First-principles data

isolated neutral V–Rb diatomic system, lowest-lying state found, central collision (b = 0), energy in the centre-of-mass frame by scalar-relativistic CCSD(T) (remark: not checked against measurements; less sure, as one determinant describes the pair poorly) -> r_min(E = 1 eV) 2.257 Å, r_min(E = 3 eV) 1.953 Å